{"formula": "AuGaHf", "sg": "F-43m", "xc": "PET-OMat-S (machine-learned potential)", "cell volume per atom [Å^3/atom]": 20}
{"formula": "PCl2Br", "sg": "P1", "xc": "r2SCAN+D3(BJ)", "m_h* (harmonic average over directions) [m₀]": 0.769}